DFT results

Crystal; Case; Functional; Remark; Distance from Ag to its nearest neighbor [angstrom]
interstitially incorporated Ag in amorphous AlN; charge -1, mean over cells' lowest sites; r2SCAN; "this method missed its lab check; a learned potential made the glass"; 2.31